DFT results

Crystal, Case, Method, Remark, Result
amorphous HfO2 with 6.7 OH per nm², "C atom (bonded to 3 H and N; one of 8 alike) of intact adsorbed Zr(NMe2)4, coverage 0.84 per nm²", r2SCAN ΔSCF on r2SCAN+rVV10 geometries, "not checked against measurements; one small patch, and a learned potential made the glass; at best metastable, as a reacted form is lower; a bond of the surface opens", core-level shift (CLS) of C 1s relative to C with 3 H and one N as bonded neighbours in the isolated Zr(NMe2)4 molecule -0.48 eV; initial-state C 1s binding-energy shift vs. C bound to 3 H and N in Zr(NMe2)4(g) 0.27 eV; final-state (screening) part of the C 1s shift (relative to C bonded to 3 H and N in gaseous Zr(NMe2)4) -0.75 eV
the reaction Ta((CH3)3CN)(N(CH3)2)3(NH)* → Ta((CH3)3CN)(N(CH3)2)3* + NH* on N-terminated ε-TaN(10-11), -, rev-vdW-DF2, this method puts whole depositions too far uphill, ΔE_rxn (species adsorbed separately) -0.57 eV